Computed values

Calculations on an adlayer of CH3C on Ru(10-15) (1.35 nm² cell) with RPBE//rev-vdW-DF2 yield an average formation energy per adsorbate at a coverage of 10.3 nm⁻², relative to gas-phase CH₄ and H₂ of 2.42 eV, an average formation energy per adsorbate at a coverage of 11.1 nm⁻², relative to gas-phase CH₄ and H₂ of 2.59 eV and an average formation energy per adsorbate at a coverage of 11.8 nm⁻², relative to gas-phase CH₄ and H₂ of 2.81 eV.

With optB88-vdW//rev-vdW-DF2, we obtain for atomic P adlayer on Mo(110) (1.12 nm² cell) an average formation energy per adsorbate at a coverage of 0.9 nm⁻², relative to gas-phase PH₃ and H₂ of -2.38 eV, an average formation energy per adsorbate at a coverage of 2.7 nm⁻², relative to gas-phase PH₃ and H₂ of -2.44 eV, an average formation energy per adsorbate at a coverage of 5.3 nm⁻², relative to gas-phase PH₃ and H₂ of -2.15 eV, an average formation energy per adsorbate at a coverage of 8.0 nm⁻², relative to gas-phase PH₃ and H₂ of -1.90 eV, an average formation energy per adsorbate at a coverage of 10.7 nm⁻², relative to gas-phase PH₃ and H₂ of -1.61 eV and an average formation energy per adsorbate at a coverage of 12.5 nm⁻², relative to gas-phase PH₃ and H₂ of -1.43 eV.

Calculations on SiCl(ads) on tetragonal MoSi₂(112), Si termination (1.24 nm² cell) with rev-vdW-DF2 (remark: not checked against measurements) yield a mean formation energy per adsorbate at 0.8 per nm², referenced to SiH₄(g), HCl(g) and H₂(g) of -1.10 eV and a mean formation energy per adsorbate at 9.7 per nm², referenced to SiH₄(g), HCl(g) and H₂(g) of -1.09 eV.

With rev-vdW-DF2, we obtain for an adlayer of acac on Ni/Si-terminated NiSi(111) (1.54 nm² cell, acac: acetylacetonate) (remark: not checked against measurements) a mean formation energy per adsorbate at 0.6 per nm², referenced to CH₄(g), H₂O(g) and H₂(g) of 3.04 eV, a mean formation energy per adsorbate at 1.3 per nm², referenced to CH₄(g), H₂O(g) and H₂(g) of 2.95 eV, a mean formation energy per adsorbate at 1.9 per nm², referenced to CH₄(g), H₂O(g) and H₂(g) of 3.05 eV and a mean formation energy per adsorbate at 2.6 per nm², referenced to CH₄(g), H₂O(g) and H₂(g) of 3.17 eV.

With RPBE//rev-vdW-DF2, we obtain for an adlayer of RhCp on Rh(111) (1.01 nm² cell) (remark: not checked against measurements) a mean formation energy per adsorbate at 1.0 per nm², against Rh(s), CH₄(g) and H₂(g) of 6.22 eV, a mean formation energy per adsorbate at 2.0 per nm², against Rh(s), CH₄(g) and H₂(g) of 6.46 eV, a mean formation energy per adsorbate at 3.0 per nm², against Rh(s), CH₄(g) and H₂(g) of 6.62 eV and a mean formation energy per adsorbate at 4.0 per nm², against Rh(s), CH₄(g) and H₂(g) of 6.85 eV.

With RPBE//rev-vdW-DF2, we obtain for an overlayer of OH on Si-terminated C49-TiSi₂(021) (a < c < b setting) (1.36 nm² cell) (remark: not checked against measurements; the surface itself rearranges; lies above a mixture of thinner and denser layers in rev-vdW-DF2) an average formation energy per adsorbate at a coverage of 14.7 nm⁻², relative to gas-phase H₂O and H₂ of -0.61 eV.

Calculations on CH adsorbed on Ir(111) (1.03 nm² cell) with rev-vdW-DF2 yield an average formation energy per adsorbate at a coverage of 13.6 nm⁻², relative to gas-phase CH₄ and H₂ of 1.02 eV and an average formation energy per adsorbate at a coverage of 15.5 nm⁻², relative to gas-phase CH₄ and H₂ of 1.17 eV.

Calculations on atomic Al overlayer on NiAl(110) with both Al and Ni exposed (0.94 nm² cell) with r2SCAN+rVV10//rev-vdW-DF2 (remark: not checked against measurements; lies above a mixture of thinner and denser layers in rev-vdW-DF2) yield a mean energy of formation per adsorbate from Al(s) at 4.3 per nm² of -0.07 eV, a mean energy of formation per adsorbate from Al(s) at 6.4 per nm² of -0.16 eV, a mean energy of formation per adsorbate from Al(s) at 8.5 per nm² of -0.24 eV and a mean energy of formation per adsorbate from Al(s) at 10.7 per nm² of -0.27 eV.

With rev-vdW-DF2, we obtain for an adlayer of atomic N on Co/Si-terminated CoSi2(110) (1.21 nm² cell) (remark: not checked against measurements; lies above a mixture of thinner and denser layers in rev-vdW-DF2) an integral formation energy per adsorbate at 2.5 nm⁻², referred to gaseous N₂ of -0.42 eV.

Calculations on an adlayer of atomic Cu on Cu(111) (0.9 nm² cell) with r2SCAN+rVV10//rev-vdW-DF2 (remark: not checked against measurements) yield a mean energy of formation per adsorbate from Cu(s) at 1.1 per nm² of 0.96 eV, a mean energy of formation per adsorbate from Cu(s) at 17.7 per nm² of 0.00 eV and a mean energy of formation per adsorbate from Cu(s) at 21.1 per nm² of 0.18 eV.

Calculations on an adlayer of Me-amd on Al/Co-terminated CoAl(110) (1.6 nm² cell, Me-amd: N,N'-dimethylacetamidinate) with RPBE//rev-vdW-DF2 (remark: not checked against measurements; at best metastable in rev-vdW-DF2; a forced packing, past saturation; the program warned about an electronic state) yield a mean formation energy per adsorbate at 5.0 per nm², referenced to CH₄(g), NH₃(g) and H₂(g) of 7.40 eV.

With r2SCAN+rVV10//rev-vdW-DF2, we obtain for Mo₃Si(110)-Si surface carrying an atomic O adlayer (1.35 nm² cell) (remark: not checked against measurements) an integral formation energy per adsorbate at 0.7 nm⁻², referred to gaseous O₂ of -3.09 eV.

With optB88-vdW//rev-vdW-DF2, we obtain for CH on Ni-terminated delta-Ni₂Si(100), cell setting b < a < c (1.05 nm² cell) (remark: not checked against measurements) an average formation energy per adsorbate at a coverage of 1.0 nm⁻², relative to gas-phase CH₄ and H₂ of 1.56 eV, an average formation energy per adsorbate at a coverage of 3.8 nm⁻², relative to gas-phase CH₄ and H₂ of 1.80 eV, an average formation energy per adsorbate at a coverage of 5.7 nm⁻², relative to gas-phase CH₄ and H₂ of 1.90 eV and an average formation energy per adsorbate at a coverage of 7.6 nm⁻², relative to gas-phase CH₄ and H₂ of 1.99 eV.

Calculations on O adatoms on the Si-terminated (011) surface of PtSi (axes b < a < c) (1.58 nm² cell) with r2SCAN+rVV10//rev-vdW-DF2 (remark: not checked against measurements; the surface itself rearranges; lies above a mixture of thinner and denser layers in rev-vdW-DF2) yield an integral formation energy per adsorbate at 2.5 nm⁻², referred to gaseous O₂ of -2.90 eV.